Compound; Case; Method; Remark; Total energy difference with respect to the Pca2_1 ferroelectric film [meV per formula unit]
polar orthorhombic (Pca21) Hf0.5Zr0.5O2; lattice-matched to the polar phase's (011) plane under 0% biaxial strain, own minimum-energy orientation, cation disorder from a single Hf16Zr16O64 SQS; GGA-PBEsol; not checked against measurements; 0.0
antipolar orthorhombic (Pbca) ZrO2 with Ga on 12.5% of the cation sites and compensating vacancies on 3.12% of the O sites; clamped to the polar phase's (111) plane at 0% biaxial strain, in its own lowest orientation, one quasi-random Zr28Ga4O62 cell; GGA-PBEsol; "not checked against measurements; the polar phase is strongly distorted"; 29.8
HfO2:La (Pca2₁, 6.25% cation-site substitution, 1.56% of O sites vacant for charge balance); lattice-matched to the polar phase's (001) plane under 0% biaxial strain, own minimum-energy orientation, cation disorder from a single Hf30La2O63 SQS; LDA; not checked against measurements; 0.0
tetragonal P42/nmc HfO2 with Gd substituting 6.25% of the cation sites and charge-compensating vacancies on 1.56% of the O sites; lattice-matched to the polar phase's (111) plane under 0% biaxial strain, own minimum-energy orientation, cation disorder from a single Hf30Gd2O63 SQS; GGA-PBEsol; "the same calculation in r2SCAN+rVV10 missed its lab check; the tetragonal cell is distorted, and is tetragonal only on average"; 34.3
Al:HfO2 in the non-polar Pbcn phase, with Al on 12.5% of cation sites and compensating V_O on 3.12% of O sites; lattice-matched to the polar phase's (001) plane under 0% biaxial strain, own minimum-energy orientation, cation disorder from a single Hf28Al4O62 SQS; HSE06 on r²SCAN+rVV10 geometries; "not checked against measurements; a more distorted form of the stress-free polar phase is lower"; -25.7
monoclinic (P21/c) HfO2 with In on 6.25% of the cation sites and compensating vacancies on 1.56% of the O sites; clamped to the polar phase's (001) plane at 0% biaxial strain, in its own lowest orientation, one quasi-random Hf30In2O63 cell; r²SCAN+rVV10; not checked against measurements; -36.6
tetragonal P42/nmc Hf0.5Zr0.5O2 with Ga substituting 12.5% of the cation sites and charge-compensating vacancies on 3.12% of the O sites; lattice-matched to the polar phase's (111) plane under +2% biaxial strain, own minimum-energy orientation, cation disorder from a single Hf14Zr14Ga4O62 SQS; GGA-PBEsol; "the same calculation in r2SCAN+rVV10 missed its lab check; the polar phase is strongly distorted; the tetragonal cell is distorted, and is tetragonal only on average"; -26.6
polar orthorhombic (Pca21) ZrO2 with Nd on 6.25% of the cation sites and compensating vacancies on 1.56% of the O sites; clamped to the polar phase's (001) plane at 0% biaxial strain, in its own lowest orientation, one quasi-random Zr30Nd2O63 cell; r²SCAN; not checked against measurements; 0.0